DFT results

At the r2SCAN+U level, a (1 1 -3)-oriented surface of yttrium cobalt chromium oxide Y2CoCrO6 [P2_1/c] (terminated by 3 O over O, from the bulk band edges) shows an ionization energy of 5.95 eV.